Calculated properties

formula; space group; case; method; 0–0 transition energy for electron capture starting from charge state 0 [eV]; dFC (electron capture, initial charge state 0) [eV]; mean energy of the phonons coupled to electron capture by a center of charge 0 [meV]; lower limit of the Huang-Rhys parameter for electron capture at q = 0; classical electron capture barrier ΔEb (initial charge 0) [eV]; PL peak position for radiative electron capture by the 0 charge state [eV]
CaO2; C2/c, monoclinic; fluorine incorporated on the oxygen sublattice (FO); r²SCAN with HSE06 band edges; 3.23; 1.24; 46; 27.1; 0.79; 1.98